Simulation summary

Within r²SCAN, La2RhIrP2O2 in P-4m2 is found to have a bare Drude plasma energy of 3.28 eV, a smallest eigenvalue of the unscreened plasma frequency tensor of 0.24 eV, a lowest volume plasmon energy E_p of 15.49 eV, a solar absorptance α_s (opaque) of 63 %, a T_lum (film thickness 10 nm) of 45 % and a bandwidth of hyperbolic dispersion of 0.57 eV.

Within r²SCAN, Ti5Nb5Si6 in Amm2 is found to have a bare Drude plasma energy of 2.27 eV, a smallest eigenvalue of the unscreened plasma frequency tensor of 1.56 eV, a lowest volume plasmon energy E_p of 19.42 eV, a solar absorptance α_s (opaque) of 44 %, a T_lum (film thickness 10 nm) of 19 % and a bandwidth of hyperbolic dispersion of 0.00 eV.

Within r²SCAN, HfRhSn in F-43m is found to have a bare Drude plasma energy of 3.86 eV, a lowest volume plasmon energy E_p of 1.18 eV, a width of the transparent region above the plasmon frequency of 0.00 eV, a solar absorptance α_s (opaque) of 56 %, a T_lum (film thickness 10 nm) of 29 % and an avg. Im ε_inter for λ from 800 to 2500 nm of 6.3.

Sr2Au7Ga in P-4m2 was studied in r²SCAN, where its bare Drude plasma energy equals 4.43 eV, its smallest eigenvalue of the unscreened plasma frequency tensor equals 4.30 eV, its Q_LSP (−ε′/ε″) at 633 nm equals 0.96, its solar absorptance α_s (opaque) equals 34 %, its T_lum (film thickness 10 nm) equals 44 % and its bandwidth of hyperbolic dispersion equals 0.00 eV.

Within r²SCAN, ScHfSn4 in Amm2 is found to have a bare Drude plasma energy of 3.96 eV, a smallest eigenvalue of the unscreened plasma frequency tensor of 2.95 eV, a lowest volume plasmon energy E_p of 14.74 eV, a solar absorptance α_s (opaque) of 39 %, a T_lum (film thickness 10 nm) of 18 % and a bandwidth of hyperbolic dispersion of 0.00 eV.

Within r²SCAN, Hf4PdAu in P4/mmm is found to have a bare Drude plasma energy of 3.82 eV, a smallest eigenvalue of the unscreened plasma frequency tensor of 2.93 eV, a lowest volume plasmon energy E_p of 13.29 eV, a solar absorptance α_s (opaque) of 43 %, a T_lum (film thickness 10 nm) of 21 % and a bandwidth of hyperbolic dispersion of 0.00 eV.

Within r²SCAN, Ru5ZnAl6 in Immm is found to have a bare Drude plasma energy of 3.94 eV, a smallest eigenvalue of the unscreened plasma frequency tensor of 3.33 eV, a lowest volume plasmon energy E_p of 22.47 eV, a solar absorptance α_s (opaque) of 47 %, a T_lum (film thickness 10 nm) of 28 % and a bandwidth of hyperbolic dispersion of 0.00 eV.

Ni2GaSi in P4/mmm was studied in r²SCAN, where its bare Drude plasma energy equals 6.20 eV, its smallest eigenvalue of the unscreened plasma frequency tensor equals 5.15 eV, its lowest volume plasmon energy E_p equals 19.22 eV, its Q_LSP (−ε′/ε″) at 633 nm equals 0.12, its solar absorptance α_s (opaque) equals 40 % and its T_lum (film thickness 10 nm) equals 26 %.

Within r²SCAN, Ni3FeSe4 in P-43m is found to have a bare Drude plasma energy of 2.81 eV, a lowest volume plasmon energy E_p of 18.33 eV, a Q_LSP (−ε′/ε″) at 633 nm of 0.43, a solar absorptance α_s (opaque) of 56 %, a T_lum (film thickness 10 nm) of 49 % and an avg. Im ε_inter for λ from 800 to 2500 nm of 16.

Within r²SCAN, SrAu3Ga4 in P4/mmm is found to have a bare Drude plasma energy of 6.10 eV, a smallest eigenvalue of the unscreened plasma frequency tensor of 4.54 eV, a lowest volume plasmon energy E_p of 12.89 eV, a Q_LSP (−ε′/ε″) at 633 nm of 0.67, a solar absorptance α_s (opaque) of 28 % and a T_lum (film thickness 10 nm) of 25 %.

Sr2Pd4PtGe3 in P-4m2 was studied in r²SCAN, where its bare Drude plasma energy equals 4.73 eV, its smallest eigenvalue of the unscreened plasma frequency tensor equals 3.30 eV, its lowest volume plasmon energy E_p equals 12.89 eV, its Q_LSP (−ε′/ε″) at 633 nm equals 0.46, its solar absorptance α_s (opaque) equals 36 % and its T_lum (film thickness 10 nm) equals 35 %.

Within r²SCAN, Pt4GaSi in P4/mmm is found to have a bare Drude plasma energy of 6.16 eV, a lowest volume plasmon energy E_p of 20.62 eV, a Q_LSP (−ε′/ε″) at 633 nm of 0.30, a solar absorptance α_s (opaque) of 36 %, a T_lum (film thickness 10 nm) of 21 % and a bandwidth of hyperbolic dispersion of 0.00 eV.

HfRhPdAu in Pmmm was studied in r²SCAN, where its bare Drude plasma energy equals 2.52 eV, its lowest volume plasmon energy E_p equals 12.66 eV, its solar absorptance α_s (opaque) equals 44 %, its T_lum (film thickness 10 nm) equals 9 %, its bandwidth of hyperbolic dispersion equals 0.00 eV and its avg. Im ε_inter for λ from 800 to 2500 nm equals 9.9.

Within r²SCAN, Sm2Zn6Ge3 in P-62m is found to have a bare Drude plasma energy of 1.99 eV, a smallest eigenvalue of the unscreened plasma frequency tensor of 1.81 eV, a lowest volume plasmon energy E_p of 14.86 eV, a solar absorptance α_s (opaque) of 43 %, a T_lum (film thickness 10 nm) of 10 % and a bandwidth of hyperbolic dispersion of 0.00 eV.

Within r²SCAN, La4RhZn in F-43m is found to have a bare Drude plasma energy of 1.37 eV, a lowest volume plasmon energy E_p of 10.44 eV, a Q_LSP (−ε′/ε″) at 633 nm of 0.63, a solar absorptance α_s (opaque) of 34 %, a T_lum (film thickness 10 nm) of 25 % and an avg. Im ε_inter for λ from 800 to 2500 nm of 61.

Within r²SCAN, ScZrAg6 in C2/m is found to have a bare Drude plasma energy of 3.89 eV, a smallest eigenvalue of the unscreened plasma frequency tensor of 2.93 eV, a lowest volume plasmon energy E_p of 9.80 eV, a Q_LSP (−ε′/ε″) at 633 nm of 0.17, a solar absorptance α_s (opaque) of 43 % and a T_lum (film thickness 10 nm) of 39 %.

Sr2SbAs2 in P4/mbm was studied in r2SCAN+rVV10, where its bare Drude plasma energy equals 2.92 eV, its smallest eigenvalue of the unscreened plasma frequency tensor equals 2.48 eV, its lowest volume plasmon energy E_p equals 1.52 eV, its width of the transparent region above the plasmon frequency equals 0.00 eV, its Q_LSP (−ε′/ε″) at 633 nm equals 0.15 and its solar absorptance α_s (opaque) equals 45 %.

Within r²SCAN, Pd2Cu3Zn4 in C2/m is found to have a bare Drude plasma energy of 7.65 eV, a smallest eigenvalue of the unscreened plasma frequency tensor of 6.70 eV, a lowest volume plasmon energy E_p of 10.51 eV, a Q_LSP (−ε′/ε″) at 633 nm of 2.5, a solar absorptance α_s (opaque) of 23 % and a T_lum (film thickness 10 nm) of 47 %.

CaAg6Ga4 in P-6m2 was studied in r²SCAN, where its bare Drude plasma energy equals 5.71 eV, its smallest eigenvalue of the unscreened plasma frequency tensor equals 5.26 eV, its lowest volume plasmon energy E_p equals 10.64 eV, its Q_LSP (−ε′/ε″) at 633 nm equals 1.1, its solar absorptance α_s (opaque) equals 24 % and its T_lum (film thickness 10 nm) equals 29 %.

Within r²SCAN, LaRuSn2 in Cmcm is found to have a bare Drude plasma energy of 4.04 eV, a smallest eigenvalue of the unscreened plasma frequency tensor of 2.66 eV, a lowest volume plasmon energy E_p of 13.43 eV, a solar absorptance α_s (opaque) of 47 %, a T_lum (film thickness 10 nm) of 38 % and a bandwidth of hyperbolic dispersion of 0.00 eV.

Hf3TaNi2 in Fmm2 was studied in r²SCAN, where its bare Drude plasma energy equals 2.77 eV, its smallest eigenvalue of the unscreened plasma frequency tensor equals 2.33 eV, its lowest volume plasmon energy E_p equals 17.76 eV, its Q_LSP (−ε′/ε″) at 633 nm equals 0.33, its solar absorptance α_s (opaque) equals 35 % and its T_lum (film thickness 10 nm) equals 21 %.

Within r²SCAN, Cs2AgPdF6 in Fm-3m is found to have a bare Drude plasma energy of 1.78 eV, a lowest volume plasmon energy E_p of 1.03 eV, a width of the transparent region above the plasmon frequency of 0.10 eV, a solar absorptance α_s (opaque) of 77 %, a T_lum (film thickness 10 nm) of 76 % and an avg. Im ε_inter for λ from 800 to 2500 nm of 1.3.

TaVWMo in F-43m was studied in r²SCAN, where its bare Drude plasma energy equals 7.38 eV, its lowest volume plasmon energy E_p equals 15.26 eV, its solar absorptance α_s (opaque) equals 35 %, its T_lum (film thickness 10 nm) equals 18 % and its avg. Im ε_inter for λ from 800 to 2500 nm equals 29.

LuZn12 in I4/mmm was studied in r²SCAN, where its bare Drude plasma energy equals 5.98 eV, its smallest eigenvalue of the unscreened plasma frequency tensor equals 5.23 eV, its lowest volume plasmon energy E_p equals 12.47 eV, its solar absorptance α_s (opaque) equals 31 %, its T_lum (film thickness 10 nm) equals 10 % and its bandwidth of hyperbolic dispersion equals 0.00 eV.

Sc2W2C3 in C2/m was studied in r²SCAN, where its bare Drude plasma energy equals 2.81 eV, its smallest eigenvalue of the unscreened plasma frequency tensor equals 2.42 eV, its lowest volume plasmon energy E_p equals 20.25 eV, its solar absorptance α_s (opaque) equals 50 %, its T_lum (film thickness 10 nm) equals 26 % and its bandwidth of hyperbolic dispersion equals 0.00 eV.

Within r²SCAN, Sr3Ni2Ga3 in C2/m is found to have a bare Drude plasma energy of 3.93 eV, a smallest eigenvalue of the unscreened plasma frequency tensor of 2.84 eV, a lowest volume plasmon energy E_p of 11.32 eV, a Q_LSP (−ε′/ε″) at 633 nm of 0.43, a solar absorptance α_s (opaque) of 38 % and a T_lum (film thickness 10 nm) of 38 %.

Within r²SCAN, YZr6Sn4 in R-3m is found to have a bare Drude plasma energy of 3.10 eV, a smallest eigenvalue of the unscreened plasma frequency tensor of 1.90 eV, a lowest volume plasmon energy E_p of 15.71 eV, a solar absorptance α_s (opaque) of 46 %, a T_lum (film thickness 10 nm) of 29 % and a bandwidth of hyperbolic dispersion of 0.00 eV.

Within r²SCAN, YSc2SnN in P4/mmm is found to have a bare Drude plasma energy of 3.78 eV, a lowest volume plasmon energy E_p of 14.57 eV, a solar absorptance α_s (opaque) of 53 %, a T_lum (film thickness 10 nm) of 47 %, a bandwidth of hyperbolic dispersion of 0.00 eV and an avg. Im ε_inter for λ from 800 to 2500 nm of 17.

TaNiP2 in Pnma was studied in r²SCAN, where its bare Drude plasma energy equals 2.86 eV, its smallest eigenvalue of the unscreened plasma frequency tensor equals 2.37 eV, its lowest volume plasmon energy E_p equals 22.11 eV, its solar absorptance α_s (opaque) equals 47 %, its T_lum (film thickness 10 nm) equals 26 % and its bandwidth of hyperbolic dispersion equals 0.00 eV.

Within r²SCAN, SrGaF6 in R-3m is found to have a bare Drude plasma energy of 1.14 eV, a smallest eigenvalue of the unscreened plasma frequency tensor of 0.32 eV, a lowest volume plasmon energy E_p of 1.93 eV, a width of the transparent region above the plasmon frequency of 7.66 eV, a solar absorptance α_s (opaque) of 81 % and a T_lum (film thickness 10 nm) of 99 %.

RuRh3Pt4 in C2/m was studied in r²SCAN, where its bare Drude plasma energy equals 6.70 eV, its smallest eigenvalue of the unscreened plasma frequency tensor equals 6.50 eV, its Q_LSP (−ε′/ε″) at 633 nm equals 1.3, its solar absorptance α_s (opaque) equals 17 %, its T_lum (film thickness 10 nm) equals 12 % and its bandwidth of hyperbolic dispersion equals 0.00 eV.

Within r²SCAN, Zr4SiC2 in Cmcm is found to have a bare Drude plasma energy of 3.19 eV, a smallest eigenvalue of the unscreened plasma frequency tensor of 2.67 eV, a lowest volume plasmon energy E_p of 18.76 eV, a solar absorptance α_s (opaque) of 51 %, a T_lum (film thickness 10 nm) of 29 % and a bandwidth of hyperbolic dispersion of 0.00 eV.